* LaNi4Pt (Cmmm): r2SCAN+rVV10 net spin moment 0.3 Bohr magnetons per atom
* Ba6S8Zr (Fm-3m), start: r²SCAN: G0W0@r2SCAN minimum direct G0W0 band gap (r2SCAN starting point) 3.83 eV, r2SCAN-based G0W0 direct–fundamental gap difference 0.00 eV
* CoSn2 (I4/mcm): DFT (PBEsol) shear modulus G 64 GPa, elastic modulus (E) 162 GPa
* La2O5Sr2 (Cmce): r2SCAN+rVV10 formation energy from the elements -3.4 eV atom⁻¹
* Ag2MgSiTe4 (I-42m), Cr(Si) defect: r2SCAN+rVV10, against HSE06's band edges EC − ED 1.31 eV, acceptor CTL w.r.t. VBM 0.78 eV, ionization energy of the deepest defect level, measured from the nearer band edge 0.65 eV, defect emission peak energy 0.62 eV, classical carrier capture barrier ΔEb 0.60 eV
* Cu7Au5 (P4/mmm), (113) surface: DFT (r2SCAN) work function φ 5.0 eV
* Ni3Al7 (Im-3m): DFT (r2SCAN) formation energy from the elements -0.5 eV atom⁻¹
* B2GeNiO6 (R-3): DFT (r2SCAN) volumetric mass density 4.84 g/cm3, energy relative to the most stable decomposition products -6 meV atom⁻¹, cohesive energy of the solid 5.87 eV atom⁻¹
* ferroelectric LiO3Ta (R3c): DFT (r2SCAN) volumetric mass density 7.45 g/cm3, energy relative to the most stable decomposition products -38 meV atom⁻¹, cohesive energy of the solid 6.53 eV atom⁻¹; vs experiment: density = 7.4564 g/cm³ (single crystal)
* Pd2Ta5 (I4/mmm): DFT (r2SCAN) shear modulus G 74 GPa, elastic modulus (E) 198 GPa
* Ta44PdB90 (C2/m): DFT (r2SCAN) net spin moment 0.0 Bohr magnetons per atom
* (010)-oriented NbSe5 surface (Cmcm): r2SCAN+rVV10 work function φ 4.4 eV
* Nb7Fe6 (R-3m): r2SCAN+rVV10 maximum magnetic moment on an individual atom 2.41 Bohr magnetons, magnetization 0.00 T, Fermi-level spin polarization magnitude 0.00 %, ferromagnetic stabilization energy relative to the lowest competing magnetic order -55 meV per magnetic atom
* Sr4Al2O6(O2) (P21/c), (100) surface: DFT (r2SCAN) specific surface energy 0.7 J m⁻²
* zinc-blende GeSi (F-43m): r2SCANh calculated VBM–CBM gap 1.2 eV; vs experiment: Si0.5Ge0.5 (alloy, amorphous): optical gap = 1.45 eV (film, hydrogenated a-Si,Ge:H, about 50 at.% Ge, glow discharge, Tauc plot)
* BFe2Ni (Pnma): DFT (r2SCAN) formation energy from the elements -0.1 eV atom⁻¹